Calculated properties

HSE06 predicts that vanadium (V, which isn't a vacancy) on Y's site in YAl3N4 (Cm) (an ordered alloy) has a distance from the V atom to its nearest neighbour, N (charge +2) of 1.77 Å, a displacement of the V atom from the lattice site (charge +2) of 0.04 Å, a distance from the V atom to its nearest neighbour, N (charge +1) of 1.84 Å, a displacement of the V atom from the lattice site (charge +1) of 0.02 Å, a distance from the V atom to its nearest neighbour, N (charge 0) of 1.93 Å and a displacement of the V atom from the lattice site (charge 0) of 0.02 Å.
r2SCAN with HSE06 band edges predicts that an iridium atom occupying a silicon lattice site (IrSi) in orthorhombic silicon carbodiimide nitride (Aea2, No. 41) (remark: spin-orbit coupling matters here, and is left out; less sure for a partly filled d or f shell; an unsure finite-size correction; the carriers may be the host's own; a charge may not be stable; the host's gap may be too narrow) has a transition level above valence band (-2/-3) of 4.76 eV and a transition level below conduction band (-2/-3) of 1.01 eV.
collision-limit rate theory on ωB97M-V//ωB97X-D3(BJ) gives the exchange reaction HfI$_{4}$(g) + Ga(CH$_{3}$)$_{3}$(g) → Hf(CH$_{3}$)I$_{3}$(g) + Ga(CH$_{3}$)$_{2}$I(g) (remark: not checked against measurements; no saddle was found, and the real rate may be far lower) a log10 of an upper bound on the rate constant in cm³ molecule⁻¹ s⁻¹ (100 °C, high-pressure limit) of -10.1, a log10 of an upper bound on the rate constant in cm³ molecule⁻¹ s⁻¹ (200 °C, high-pressure limit) of -9.8, a log10 of an upper bound on the rate constant in cm³ molecule⁻¹ s⁻¹ (300 °C, high-pressure limit) of -9.7 and a log10 of an upper bound on the rate constant in cm³ molecule⁻¹ s⁻¹ (400 °C, high-pressure limit) of -9.6.
r²SCAN gives a Ga atom (bonded to 5 O; 3.15 Å from the defect) at interstitial H (charge -1; as a hydroxyl; nearest metals Ga at 2.3 Å, Ga at 2.3 Å, Zn at 3.0 Å, Ga at 3.0 Å and Ga at 3.1 Å) in amorphous Ga-Zn oxide (Ga:Zn = 5:1) (remark: not checked against measurements; a learned potential made the glass; the structure isn't a minimum in HSE06; metals trap two of the electrons; without the cell's charged background, about 0.2 eV higher per unit of positive charge; with the core hole its sign may differ) an initial-state Ga 1s binding-energy shift (relative to its element's mean in the defect-free film) of -0.24 eV and an initial-state Ga 1s binding-energy shift (relative to the same atom without the defect) of -0.08 eV.
ωB97M-V/SMD//B3LYP-D4 gives the GeH$_{2}$(SiH$_{3}$)-H cluster modelling SiGe, with its Ge-H bond oxidized by H$_{2}$O$_{2}$ + NH$_{3}$ in aqueous solution (1 mol dm⁻³ preassociated etchant, 3 further water molecules treated explicitly, oxidation in one elementary step) (remark: this method missed its lab check) an electronic energy of the reactant complex relative to the separated reactants of -22.5 kJ/mol and an electronic energy of the product complex relative to the separated reactants of -383.7 kJ/mol.
r2SCAN+rVV10 predicts that Ti-doped t-ZrO$_{2}$ (P42/nmc, 12.5% Ti on cation sites) (in-plane cell vectors of the polar phase's (001) plane scaled by +2% biaxial strain, own orientation of lowest energy, one special quasi-random Zr$_{28}$Ti$_{4}$O$_{64}$ cell) (remark: this method missed its lab check; the tetragonal cell is distorted, and is tetragonal only on average) has an energy relative to the polar Pca21 film of -2.4 meV per formula unit.
r2SCAN+rVV10 predicts that the etch step (*Si)3SiBr + HCl(g) → (*Si)2SiBrCl + *SiH (HCl breaking the Si-Si back bond) on Si(111), with one H on each top Si atom (1.15 nm² cell) (remark: its k-points omit Γ, so the gap may be too wide) has a highest occupied level of the slab (before the step, relative to vacuum) of -5.25 eV and a lowest unoccupied level of the slab (before the step, relative to vacuum) of -3.82 eV.
r2SCAN+rVV10 predicts that a free-standing (101) slab of polar orthorhombic (Pca21) Hf$_{0.5}$Zr$_{0.5}$O$_{2}$ with 4 cation layers (polar c axis, layer-by-layer Hf/Zr ordering, OH⁻ and H⁺ adsorbed on the positive and negative faces respectively, each at 1 per 37 Å²) (remark: not checked against measurements) has a polar displacement in the film's middle as a share of the bulk's (along the bulk's direction) of 131 % and a polar displacement of the cations relative to the anions in the film's middle (toward the positive face) of 0.280 Å.
r2SCAN + one-dimensional multiphonon theory with HSE06 coupling predicts that vanadium (V, which isn't a vacancy) on Al's site in rhombohedral LaAlO3 (R-3c) (net spin 1 μB at charge +1 and 2 μB at charge 0) (remark: the carrier changes its orbital on the way; depends on where the coupling is taken; such values missed their lab check badly, and real capture can be far faster) has a direct multiphonon capture cross-section at 300 K (hole capture at charge 0) of 1.1e-20 cm².
PBEsol gives the band of the scissor of NH2 bonded to Si (3 modes per cell) at the reacting site before the step N-H* + Mo(NtBu)2(NMe2)2 → N-Mo(NtBu)2(NMe2)* + HNMe2 on β-Si3N4(0001) with 6.0 NH2 and 6.0 NH per nm² (1.5 nm² cell) (remark: not checked against measurements) an infrared intensity (per cell, field normal to the surface) of 88 km/mol.
rev-vdW-DF2 gives the band of the antisymmetric C-H stretch of CH3 bonded to C (6 modes per cell) at the reacting site after the step O-HfCl3* + tBuOH → O-HfCl2(OtBu)* + HCl (earlier: HfCl4 binds at O-H and loses Cl as HCl) on α-cristobalite SiO$_{2}$(101) slab bearing 4.9 single silanols (≡Si-OH) per square nanometer of surface (A$_{cell}$ = 1.6 nm²) (remark: not checked against measurements; the product may have lower forms) an infrared intensity (per cell, field normal to the surface) of 20 km/mol.
r2SCAN ΔSCF on r2SCAN+rVV10 geometries gives a surface Cu atom (bonded to 9 Cu, and to N of the adsorbate; 0.2 Å above the adsorbate-free surface's top heavy atom) beside intact adsorbed SiH2(NHtBu)2 on clean Cu(111) surface (0.67 nm⁻² coverage) (remark: its lab check passed, but had no case like this) a core-level Cu 2p3/2 binding energy (from the Fermi level, calibrated to one measured line) of 932.58 eV, a core-level Cu 2p3/2 binding-energy shift (relative to the substrate's own line) of -0.22 eV, an initial-state part of the Cu 2p3/2 shift (relative to the substrate's own line) of -0.27 eV and a final-state (screening) part of the Cu 2p3/2 shift (relative to the substrate's own line) of 0.05 eV.
LAK on r2SCAN geometries predicts that an O atom (bonded to 3 Ga at 1.84 to 1.94 Å) (the 2nd highest in coupling of 3 such) in amorphous Ga2O3 (defect-free, quenched sample 7) (remark: such values missed their lab check; a learned potential made the glass) has a quadrupole coupling C_Q of ¹⁷O of 5.87 MHz.
r²SCAN predicts that tungsten at an interstitial site (W$_\text{i}$) in rutile magnesium fluoride (remark: the spin is unsure; a lower state may be missing) has a unpaired electrons (charge -2) of 4, a local moment on the W atom (charge +5, in its PAW sphere) of 0.87 μB, a local moment on the W atom (charge +4, in its PAW sphere) of 1.76 μB, a local moment on the W atom (charge +3, in its PAW sphere) of 2.65 μB, a local moment on the W atom (charge +2, in its PAW sphere) of 1.76 μB and a local moment on the W atom (charge +1, in its PAW sphere) of 0.88 μB.
DD-RSH-CAM gives a strontium atom occupying an aluminum lattice site (SrAl) in cubic Al$_{8}$SbAs$_{7}$ (F-43m, No. 216) (ordered alloy, 16e site, CN = 4 (As), mean bond 2.48 Å) (remark: a further charge may be stable; this method missed its lab check) a highest stable charge of 0.00 e and a lowest stable charge of -1 e.
r2SCAN-D4/SMD//B3LYP-D4 with 12 explicit outer waters predicts that the aqueous equilibrium [Y(C6H4O2)(H2O)6]⁺ + C6H4O2²⁻ ⇌ [Y(C6H4O2)2(H2O)4]⁻ + 2 H2O (ligand, in any protonation state: catecholate) (remark: the same calculation in ωB97M-V/SMD missed its lab check; the method's mean absolute error on like measurements is 2.9 log units) has a log10 of the binding constant at 25 °C of 6.7.
B3LYP-D4/C-PCM gives the rupture of the Si–N linkage of Si(NH$_{2}$)F$_{2}$-N(SiH$_{3}$)$_{2}$, a molecular model of silicon nitride, by HF together with HCl in aqueous medium (associative route in 1 M pre-associated etchant with 3 extra explicit solvent waters) (remark: this method missed its lab check; a structure keeps a stray imaginary mode; probably overstates the barrier, as another protonated group would leave first; ωB97M-V's Si-N barriers are far below those from measured etch rates) a Gibbs energy rise at 25 °C (between the two points that set ωB97M-V's barrier) of 26.3 kJ/mol.
PBEsol ΔSCF on r2SCAN+rVV10 geometries gives a surface Co atom (bonded to 9 Co, and to Al of the adsorbate; level with the adsorbate-free surface's top heavy atom; one of 3 alike) beside reacted AlHMe2 (split into CH3Al (on Co), H (on Co) and CH3 (on Co)) on clean Co(0001) surface (1.19 nm⁻² coverage) (remark: its lab check passed, but had no case like this; other products may be lower; about the mean of a spin-split line) a core-level Co 2p3/2 binding-energy shift (relative to the substrate's own line) of -0.13 eV.
r2SCAN+rVV10 predicts that the band of the bend of SiH bonded to three Ru (mixed with the antisymmetric stretch of H bonded to Ru and Si; the lower in wavenumber of 2 such; 2 modes per cell) at the reacting site before the step SiH3* → SiH2* + H* (earlier: SiH4 dissociates at its bond to H) on bare Ru(0001) (1.0 nm² cell) (remark: not checked against measurements; other bonds also changed, which the equation doesn't show) has an infrared intensity (per cell, field normal to the surface) of 0.1 km/mol.
rev-vdW-DF2 gives the dissociation of adsorbed Si$_{3}$H$_{8}$ into adsorbed SiH$_{3}$SiH$_{2}$SiH$_{2}$ and adsorbed H on the Si-terminated (111) surface of CoSi$_{2}$ precovered with 3.4 ethylcyclopentadienyl (EtCp) per nm² (lateral cell area: 1.49 nm²) (remark: the layer has a lower arrangement that the search missed; the barrier may be too high, as the path starts above the reactants' lowest state) a Si-H distance in the transition state (breaking bond) of 1.56 Å, a magnitude of the transition state's imaginary frequency (rigid slab) of 25 cm-1, a net Bader charge on the adsorbate in the transition state of -0.02 e and a zero-point correction to the forward barrier of -0.02 eV.
r²SCAN predicts that the niobium–nitrogen complex (NbHf–NO) in m-hafnium oxide (defect charge 0, O site with CN = 4, host d(O–Hf) = 2.14–2.25 Å) has a Bader charge of O (mean over 2 atoms 2.2 Å from the defect's centre, the lower in value of 2 sorts there) of -1.33 e, a Bader charge of O (one atom 2.2 Å from the defect's centre, the higher in value of 2 sorts there) of -1.25 e, a Bader charge of O (one atom 2.6 Å from the defect's centre) of -1.25 e, a Bader charge of Hf (mean over 2 atoms 2.7 Å from the defect's centre) of 2.62 e, a Bader charge of O (one atom 2.7 Å from the defect's centre) of -1.32 e and a Bader charge of Hf (one atom 3.0 Å from the defect's centre) of 2.63 e.
harmonic transition-state theory on RPBE//rev-vdW-DF2 predicts that CH$_{3}$C(CH$_{2}$)NC(CH$_{2}$)NCH(CH$_{2}$)CH$_{2}$(ads) → CH$_{2}$CH(CH$_{2}$)NC(CH$_{2}$)NC(CH$_{2}$)CH$_{2}$(ads) + H(ads) on NiSi(010) (Ni/Si termination, b < a < c) (remark: may include a sideways shift of the top layer, which this method favours) has a log10 of the forward rate constant in s⁻¹ (200 °C) of 3.8, a log10 of the forward rate constant in s⁻¹ (300 °C) of 5.2, a log10 of the forward rate constant in s⁻¹ (400 °C) of 6.2 and a log10 of the backward rate constant in s⁻¹ (300 °C, per site at unit coverages) of 6.2.
r2SCAN+rVV10 gives HNMe2 adsorbed on hydroxylated monoclinic ZrO2(-111), with 2.3 terminal OH, 2.3 bridging OH and 2.3 H2O per nm² (adsorbed as the whole molecule, 0.75 per square nanometre) a shortest bond from adsorbate N to surface Zr of 2.51 Å and a largest change in C-N bond length on adsorption of 0.025 Å.
r²SCAN gives Cu on Si's site in HfSiO4 (I41/amd) a Bader charge of the Cu atom (defect charge +1) of 1.48 e, a Bader charge of the Cu atom (defect charge -1) of 1.41 e, a Bader charge of the Cu atom (defect charge -2) of 1.20 e and a Bader charge of the Cu atom (defect charge -3) of 0.79 e.